DFT results

*MoO2Br2 → *MoOBr2 + *O on Mo(110) predosed with bromine to 3.6 atoms nm⁻², 1.12 nm² of surface per periodic cell
functional: harmonic transition-state theory on rev-vdW-DF2
remark: this method missed its lab check on clean surfaces' barriers; the layer rearranges into a higher form than its reference, and a lower one may exist; may be too fast, as any rise to the separated fragments isn't counted
log10 of the reaction probability per collision from the gas (300 °C, if the layer doesn't block it): 0.0

reaction Ru(dmbd)(CO)3* → Ru(CO)3* + dmbd* on Ru(0001) precovered with 0.6 dmbd per nm², 1.59 nm² cell, dmbd: 2,3-dimethylbutadiene
functional: harmonic transition-state theory on optB88-vdW//rev-vdW-DF2
remark: the same calculation in rev-vdW-DF2 missed its lab check on clean surfaces' barriers; DFT didn't follow the whole path; may be too fast, as any rise to the separated fragments isn't counted
log10 of the reaction probability per collision from the gas (300 °C, if the layer doesn't block it): 0.0

the reaction SiH3Cl* → SiH3* + Cl* on Si-terminated tetragonal MoSi2(112) precovered with 12.1 O per nm², 1.24 nm² cell
functional: harmonic transition-state theory on rev-vdW-DF2
remark: this method missed its lab check on clean surfaces' barriers; the layer has a lower arrangement that the search missed; the surface itself rearranges; may include a further rebuilding of the surface
log10 of the reaction probability per collision from the gas (300 °C, if the layer doesn't block it): -9.7

the reaction Si3H8* → SiH3SiHSiH3* + H* on Si-terminated C54-TiSi2(111) precovered with 10.3 Cl per nm², 1.36 nm² cell
functional: harmonic transition-state theory on optB88-vdW//rev-vdW-DF2
remark: the same calculation in rev-vdW-DF2 missed its lab check on clean surfaces' barriers; the layer has a lower arrangement that the search missed; the surface itself rearranges; counts from the reactant's rearranged layer; the top may be too high, as its layer is in a higher form than the reactant's; may include a further rebuilding of the surface
log10 of the reaction probability per collision from the gas (300 °C, if the layer doesn't block it): -18.6

reaction Al(CH3)3* → Al(CH3)2* + CH3* on Al/Ni-terminated NiAl(110) precovered with 3.7 (Cp) per nm², 1.64 nm² of surface per periodic cell
functional: harmonic transition-state theory on RPBE//rev-vdW-DF2
remark: the barrier may be too high, as the path starts above the reactants' lowest state; the saddle has no imaginary mode on a rigid slab; the saddle is mainly another motion than the bond's breaking; may be too fast, as any rise to the separated fragments isn't counted
log10 of the reaction probability per collision from the gas (300 °C, if the layer doesn't block it): -24.9

the reaction HF* → F* + H* on Rh(111) precovered with 13.9 F per nm², 1.01 nm² cell
functional: harmonic transition-state theory on r²SCAN+rVV10//rev-vdW-DF2
remark: the same calculation in rev-vdW-DF2 missed its lab check on clean surfaces' barriers; the slab's lower magnetic state isn't used
log10 of the reaction probability per collision from the gas (300 °C, if the layer doesn't block it): -18.9

splitting of adsorbed C2H2 into adsorbed CHC and one hydrogen adatom on the Al-terminated (001) face of theta-phase CuAl2 precovered with oxygen at an areal density of 13.7 atoms/nm², 1.46 nm² of surface per periodic cell
functional: harmonic transition-state theory on optB88-vdW//rev-vdW-DF2
remark: the same calculation in rev-vdW-DF2 missed its lab check on clean surfaces' barriers; the layer has a lower arrangement that the search missed; the surface itself rearranges; counts from the reactant's rearranged layer; may include a further rebuilding of the surface
log10 of the reaction probability per collision from the gas (300 °C, if the layer doesn't block it): -8.7

reaction Co(EtCp)2* → Co(cyclo[C(CHCH3)CHCHCHCH])(EtCp)* + H* on Al/Co-terminated CoAl(110) precovered with 1.9 CH3CH(CH2)CH3 per nm², 1.6 nm² of surface per periodic cell
functional: harmonic transition-state theory on optB88-vdW//rev-vdW-DF2
remark: the same calculation in rev-vdW-DF2 missed its lab check on clean surfaces' barriers; the program warned about an electronic state; any barrier to entering the layer is left out; may be too fast, as any rise to the separated fragments isn't counted
log10 of the reaction probability per collision from the gas (300 °C, if the layer doesn't block it): -0.1

the reaction C2H2* → 2 CH* on Ir(111) precovered with 23.3 B per nm², 1.03 nm² cell
functional: harmonic transition-state theory on RPBE//rev-vdW-DF2
remark: the saddle has no imaginary mode on a rigid slab; the surface itself rearranges; the layer rearranges into a higher form than its reference, and a lower one may exist; the search may have missed a lower arrangement of the layer
log10 of the reaction probability per collision from the gas (300 °C): 0.0

reaction AlH3(N(CH3)3)* → AlH2(N(CH3)3)* + H* on Al/Sc-terminated Al3Sc(111) precovered with 10.3 Sc per nm², 1.16 nm² of surface per periodic cell
functional: harmonic transition-state theory on RPBE//rev-vdW-DF2
remark: the saddle has no imaginary mode on a rigid slab; may be too fast, as any rise to the separated fragments isn't counted
log10 of the reaction probability per collision from the gas (300 °C): 0.0

the reaction SiH2Cl2* → SiHCl2* + H* on Si/Ti-terminated Ti5Si3(0001)
functional: harmonic transition-state theory on r²SCAN+rVV10//rev-vdW-DF2
remark: the same calculation in rev-vdW-DF2 missed its lab check on barriers; the saddle has no imaginary mode on a rigid slab; run without spin, with rev-vdW-DF2's change with spin added; the program warned about an electronic state; it probably has a faster way to split
log10 of the reaction probability per collision from the gas (300 °C): 0.0